Computed values

* rhombohedral TiBaO3, neutral vacant Ba site, simulation box of 35 atoms: PBEsol (remark: doubtful) M_tot per cell 1.998 μ_B
* orthorhombic PbCl2, neutral vacant Cl site (4-fold site), simulation box of 24 atoms: PBEsol M_tot per cell 1 μ_B, maximum spin magnetic moment on a single atom 0.120 μ_B